Simulation summary

## Cu18BeO(0001) surface (R3m, rhombohedral)
DFT-r2SCAN results
meta-GGA (r2SCAN) adsorption energy for *H: -0.32 eV
meta-GGA (r2SCAN) adsorption energy for *Cl: -1.22 eV
r²SCAN adsorption energy difference ΔE_H* − ΔE_Cl*: 0.90 eV